Calculated properties

formula, symmetry, system, functional, remark, result
alpha-Al2O3, R-3c, "As on O's site, net spin 0 μB at charge +3 and 1 μB at charge +2, in a metastable form at charge +2", hybrid DFT (HSE06), it has rearranged away from the named sites; one charge is never the lowest (negative U), (+2/+3) triple donor level above the valence band 4.46 eV; (+2/+3) triple donor level below the conduction band 3.65 eV
beta-Si3N4, P63/m, "Hf on Si's site next to a vacancy of N, on the N site with 3 Si neighbours at a mean 1.73 Å, net spin 1 μB at charge 0 and 0 μB at charge -1", hybrid DFT (HSE06), -, (-1/0) acceptor level above the valence band 2.92 eV; (-1/0) acceptor level below the conduction band 2.85 eV